Calculated properties

Q: What does PBEsol give for SbAlPAs [Pmm2] (remark: without LO-TO splitting)?
A: The highest Γ-point phonon frequency is 317 1/cm.

Q: What does HSE06@PBE give for RbAgAu6S4 [Cm] (using the RbKAu6S4 cell parameters)?
A: The calculated minimum direct energy gap is 1.555 eV.

Q: What does PBEsol give for SnTeO5 [Amm2]?
A: The mean atomic volume is 14.1 A^3/atom.

Q: What does BLYP give for HfV3O8 [Pmmm] (biaxially strained by +4.5% in the (001) plane)?
A: The maximum local spin moment is 1.166 μ_B.

Task: estimate the PBE+D3(BJ) result for Ti3MoS8 [P-6m2].
Answer: density 3.820 g cm⁻³, mean nearest-neighbour distance 2.415 Å, lattice constant a 3.259 Å, unit cell dimension c 23.44 Å and Ti-site bond length averaged over the 6 nearest neighbours 2.414 Å

Q: What does PBE+D3(BJ) give for WSeS [P-6m2]?
A: The mean atomic volume is 18.6 A^3/atom.

Task: estimate the WC result for HfSc3N4 [Pm-3m] (-1.5% uniaxial deformation along [001]).
Answer: electronic density of states near the Fermi level (within about 0.2 eV) 0.148 states/eV per atom

Task: estimate the PET-OMat-S+D3(BJ) (machine-learned potential) result for BiAsSeTe2 [R3m] (using the BiSbSeTe2 cell parameters) (remark: without LO-TO splitting).
Answer: highest Γ-point phonon frequency 184 1/cm